CaO12P4V (C2/c) | r2SCAN+U | stiffness coefficient c11: 74.0 GPa | stiffness coefficient c12: 28.5 GPa | stiffness coefficient c13: 28.9 GPa | stiffness coefficient c22: 119 GPa | stiffness coefficient c23: 58.4 GPa | stiffness coefficient c33: 72.3 GPa